Calculated properties

Formula, Space group, Case, Theory, Remark, Result
Ruddlesden-Popper Sr4Ti3O10 with 4 Ca for Sr in 2 formula units, -, "lowest arrangement found, stress-free, space group Aea2", DD-PBE0 on r²SCAN+rVV10 geometries, not checked against measurements; the Ruddlesden-Popper cell can't hold tilts that may lower it, theoretical energy band gap 3.64 eV
bixbyite In2O3, No. 206, "Al replacing In (Al_In), In site with 6 O ligands, mean bond length 2.18 Å, net spin moment 1 μB when the charge is +1 and 0 μB when it is 0, metastable geometry at charge +1", DD-r²SCAN, the host also self-traps holes; such values missed their lab check, vertical hole photoionization energy of the defect in charge state +1 2.22 eV
methylated amorphous SiO2 with 2.8 Si-CH3/nm² and 1.4 OH/nm² (model of SiOCH), -, "reaction O-[C4H12NSi]* + MoCl5 → O-MoCl4* + [C4H12NSi]Cl at a full inhibitor layer of bis(dimethylamino)dimethylsilane (bound by SiMe2(NMe2)2 + H* → SiC4H12N* + C2H7N; 0.7 per nm²), 10 Pa gas pressure, 1.45 nm² cell", transition-state theory on HSE06-D3(BJ)//r²SCAN+rVV10, "not checked against measurements; its electronic state is in doubt; one patch of a glass that a learned potential made; the adsorbed precursor is ionized, so this holds only at about one per cell; the slab may have a lower form; with estimated vibrations", "common logarithm of the forward reaction rate coefficient (per second, from the adsorbed state) at 400 °C -9.8"
low-density amorphous InGaZnO4 (4.75 g/cm³), -, "O atom (bonded to 2 In and 2 Zn; 3.02 Å from the defect) at an O vacancy holding one H (charge +1; as H on metal; the missing O was bonded to 2 In, 1 Ga and 1 Zn; nearest metals Ga at 2.0 Å, In at 2.0 Å, In at 2.5 Å, Zn at 2.8 Å and Zn at 3.5 Å)", LAK on r²SCAN geometries, such values missed their lab check; a learned potential made the glass, C_Q (e²qQ/h) of ¹⁷O -1.89 MHz
bare Ru(0001), -, "reaction Ru(tmm)(CO)3 → C7H5O3Ru* + H* (by C-H scission; Ru(tmm)(CO)3 = tricarbonyl(trimethylenemethane)ruthenium) at a full inhibitor layer of hexanethiol (bound by HexSH → C6H13S* + ½ H2; 5.7 per nm²), 1.57 nm² cell, gas at 10 Pa", transition-state theory on r²SCAN+rVV10, "not checked against measurements; from a constrained structure, not a true saddle; the inhibitors move aside, over an unknown barrier; with estimated vibrations", "log10 of the frequency factor for reaction of the adsorbed molecule in s⁻¹ at 250 °C 12.5; common logarithm of the forward reaction rate coefficient (per second, from the adsorbed state) at 250 °C -21.7"
an isolated pair of neutral Sn and Tl atoms, -, "lowest electronic state found, head-on collision, by centre-of-mass energy", scalar-relativistic LDA, "not checked against measurements; lacks spin-orbit coupling, which matters here", minimum interatomic separation R_min in a collision at 1 eV 2.085 Å; minimum interatomic separation R_min in a collision at 3 eV 1.973 Å; minimum interatomic separation R_min in a collision at 10 eV 1.777 Å; minimum interatomic separation R_min in a collision at 30 eV 1.549 Å; minimum interatomic separation R_min in a collision at 100 eV 1.279 Å
bcc tungsten (110) junction containing 7 fluorine atoms per square nanometre at the interface, -, "lower layer first, close-packed rows parallel", r²SCAN + Landauer transport, this method missed its lab check on sharp joins of pure metals; an idealized interface, area-normalized resistance 1.22 fΩ m²; average reflection probability R 49.4 %; Landauer conductance per unit area 0.4049 ×10¹⁵ S/m²
Rh self-diffusion along the Σ7 (321)[-111] symmetric tilt grain boundary in fcc Rh, -, -, PBEsol, the same calculation in r2SCAN missed its lab check, vacancy formation energy of Rh 1.14 eV; formation energy of the Rh self-interstitial atom (SIA) 1.87 eV